formula & symmetry & system & theory & remark & result \\
\hline
ordered Zn$_{0.2}$Hg$_{0.8}$S & No. 119 & - & DFT (LDA) & - & volume 24 Å³/atom \\
Ca$_2$Cd$_2$SbAsI$_2$ & No. 42 & - & SevenNet-0 (machine-learned potential) & - & volume 41 Å³/atom \\
YSc$_2$Ga$_2$N$_5$ & No. 160 & on the lattice of YSc2In2N5 & DFT (r2SCAN) & - & hole mass (harmonic mean over directions) 0.642 m_e \\
ZrV$_2$N$_3$ & No. 139 & on the lattice of ZrTi2N3 & DFT (PBE) & - & mean distance to the nearest neighbour 2.043 Å; mean distance from the V site to its 6 nearest neighbours 2.192 Å \\
VWO$_5$ & No. 31 & +2.4% biaxial strain in the (001) plane & DFT (r2SCAN) & - & lattice constant a 3.890 Å; lattice constant b 4.007 Å; lattice constant c 11.95 Å; density 5.610 g/cm³; mean distance to the nearest neighbour 1.786 Å; shortest distance from W to its first shell of neighbours 1.749 Å \\
BaSr2MgGe2O8 & P-3m1 & on the lattice of BaSr2MgSi2O8 & DFT (PBE) & - & lowest optical phonon at the zone centre (negative if imaginary) -92.23 cm⁻¹ \\
InCuO & No. 111 & - & DFT (PBE) & - & density of states within about 0.4 eV of the Fermi level 0.396 states/eV per atom \\
hcp ruthenium & - & +1% biaxial strain in the (0001) plane & DFT (PBEsol) & without LO-TO splitting & highest zone-center phonon frequency 269 cm-1 \\